Simulation summary

| formula | case | functional | remark | quadrupole coupling C_Q of ¹⁷O [MHz] |
|---|---|---|---|---|
| low-density amorphous InGaZnO4 (5.53 g/cm³) | O atom (bonded to 3 Ga; 2.42 Å from the defect) at an O vacancy holding two H (charge 0; as two H on metals; the missing O was bonded to 1 In, 1 Ga and 1 Zn; nearest metals Zn at 2.6 Å, In at 2.6 Å, Ga at 2.7 Å, Zn at 2.9 Å and Zn at 3.2 Å) | LAK on r2SCAN geometries | such values missed their lab check; a learned potential made the glass; the sign means little, as η is near 1 | 4.31 |